First-principles data

According to DFT-LDA, InAlPAs (space group P3m1, no. 156) (at the lattice parameters of InGaPAs) has a lowest Γ-point phonon frequency excluding acoustic modes (imaginary reported as negative) of 59.99 cm^-1.

According to DFT (PBE), potassium lutetium sulfide (KLuS₂) (space group R-3m, no. 166) has a lowest Γ-point phonon frequency excluding acoustic modes (imaginary reported as negative) of 93.87 cm^-1.